Simulation summary

Within MS-B86bl, TiZr2MoN4 (P3m1) is found to have a N(E) within ~0.2 eV of E_F of 0.391 states/eV per atom, a DOS spin polarization near E_F of 1.58 % and a largest local magnetic moment (spin contribution) of 0.482 μ_B.

Within AM05, NbZrTa2N4 (Pmm2) (on the lattice of HfZrTa2N4) is found to have a N(E) within ~0.2 eV of E_F of 0.327 states/eV per atom.

Within PBEsol, ZrPdGa (P-6m2) (remark: doubtful) is found to have a N(E) within ~0.2 eV of E_F of 0.585 states/eV per atom.

Within HLE17, 1T-TaSe2 (P-3m1) is found to have a N(E) within ~0.2 eV of E_F of 0.623 states/eV per atom and an average electron speed at the Fermi level of 4.241 10⁵ m/s.

Within HSE06, TiCo2Ni (P4/mmm) (remark: doubtful) is found to have a N(E) within ~0.2 eV of E_F of 0.233 states/eV per atom, a DOS spin polarization near E_F of -76.68 % and a largest local magnetic moment (spin contribution) of 1.622 μ_B.

C54 titanium digermanide was studied in PBEsol, where its N(E) within ~0.2 eV of E_F equals 0.355 states/eV per atom, its unscreened plasma energy averaged over polarisation directions equals 4.888 eV and its ⟨ρλ⟩ (orientational average) equals 14.08 10⁻¹⁶ Ω m².

cubic intermetallic MgAg4Sn (F-43m, cubic) was studied in LDA, where its N(E) within ~0.2 eV of E_F equals 0.158 states/eV per atom.

cubic C3 Ge1 Si4 (P-43m, cubic) (under 4 GPa pressure) was studied in HSE12, where its N(E) within ~0.2 eV of E_F equals 0.043 states/eV per atom.

hcp iron (+0.75% (11-20) biaxial strain) was studied in r2SCAN-L, where its N(E) within ~0.2 eV of E_F equals 1.284 states/eV per atom, its average electron speed at the Fermi level equals 3.543 10⁵ m/s, its energy relative to the unstrained structure equals 1.739 meV per atom and its mean biaxial stress (tension positive) equals 4.602 GPa.

tetragonal intermetallic VMoPd (P4/nmm, tetragonal) was studied in PBEsol, where its N(E) within ~0.2 eV of E_F equals 0.907 states/eV per atom, its Hill-averaged shear modulus G_H equals 79.71 GPa, its Young's modulus E in the Hill approximation equals 214.6 GPa, its elastic stiffness constant C11 equals 328.7 GPa, its elastic stiffness constant C12 equals 209.4 GPa and its elastic stiffness constant C13 equals 175.3 GPa.

Within AM05, TaHfMo2P4 (Amm2) is found to have a N(E) within ~0.2 eV of E_F of 0.302 states/eV per atom.

Within r2SCAN, B2 cadmium oxide is found to have a N(E) within ~0.2 eV of E_F of 0.284 states/eV per atom, an average electron speed at the Fermi level of 1.457 10⁵ m/s and a total energy per atom referenced to the wurtzite (B4) structure of 338.6 meV per atom.

Within rSCAN, monoclinic intermetallic Nb2Re3 (C2/m, monoclinic) is found to have a N(E) within ~0.2 eV of E_F of 0.722 states/eV per atom.

monoclinic titanium molybdenum tungsten carbide Ti4MoWC4 (Pm, monoclinic) (-0.75% (001) biaxial strain) was studied in optB86b-vdW, where its N(E) within ~0.2 eV of E_F equals 0.343 states/eV per atom.

Ti5MoCo4 (P4/mmm) (+1.5% biaxial strain in the (110) plane) was studied in PBEsol, where its N(E) within ~0.2 eV of E_F equals 1.048 states/eV per atom, its energy relative to the unstrained structure equals 4.687 meV per atom and its mean biaxial stress (tension positive) equals 3.684 GPa.

Within PBEsol, rhombohedral tungsten titanium carbide WTiC2 (R-3m, rhombohedral) is found to have a N(E) within ~0.2 eV of E_F of 0.307 states/eV per atom, an average electron speed at the Fermi level of 6.109 10⁵ m/s, an unscreened plasma energy averaged over polarisation directions of 5.687 eV, a bare in-plane plasma frequency ω_p,ab of 6.005 eV, an ω_p ∥ c of 4.991 eV and a ⟨ρλ⟩ (orientational average) of 9.934 10⁻¹⁶ Ω m².

hexagonal intermetallic Ru5Ni (P-6m2, hexagonal) (under 20 GPa pressure) was studied in r2SCAN, where its N(E) within ~0.2 eV of E_F equals 0.850 states/eV per atom.

Within WC, cubic titanium iron cobalt silicide TiFeCoSi (F-43m, cubic) (+0.75% (001) biaxial strain) is found to have a N(E) within ~0.2 eV of E_F of 0.496 states/eV per atom, an average electron speed at the Fermi level of 2.187 10⁵ m/s, a DOS spin polarization near E_F of 97.15 % and a largest local magnetic moment (spin contribution) of 0.588 μ_B.

Within WC, orthorhombic intermetallic SnBi3 (Pmm2, orthorhombic) is found to have a N(E) within ~0.2 eV of E_F of 0.610 states/eV per atom.

LuO (P63/mmc) (on the lattice of ScO) was studied in MS-B86bl, where its N(E) within ~0.2 eV of E_F equals 0.269 states/eV per atom.

L12 niobium trialuminide was studied in AM05, where its N(E) within ~0.2 eV of E_F equals 0.546 states/eV per atom and its average electron speed at the Fermi level equals 5.311 10⁵ m/s.

Within SCAN+rVV10, rhombohedral C1 Si1 Sn3 (R3m, rhombohedral) is found to have a N(E) within ~0.2 eV of E_F of 0.207 states/eV per atom.

Within TPSS, HfCoP (P-62m) (on the lattice of NbCoP) is found to have a N(E) within ~0.2 eV of E_F of 0.586 states/eV per atom.

BaAgCuSi (R3m) was studied in r2SCAN+SOC, where its N(E) within ~0.2 eV of E_F equals 0.378 states/eV per atom and its average electron speed at the Fermi level equals 6.298 10⁵ m/s.